amorphous InGaZnO4, O atom (bonded to 2 Ga and 1 Zn at 1.83 to 1.95 Å), defect-free, quenched sample 1 / r2SCAN with semicore states (remark: such values missed their lab check; a learned potential made the glass) / ¹⁷O quadrupole coupling C_Q (eQV_zz/h) 4.97 MHz